DFT (r2SCAN) predicts that Ta5CoSi2 in P-4m2 has a volume of 15.6 Å³/atom. hybrid DFT (HSE06) gives nickel germanide in C2/m a theoretical band gap of 0.00 eV. AM05 gives YSc3In2N6 in Amm2 (-2.4% (001) biaxial strain) (remark: doubtful) a mean electron effective mass of 0.34 m_e. GW (G0W0 from r²SCAN) predicts that BaMg2Si2O7 in C2/c has a theoretical band gap of 7.30 eV.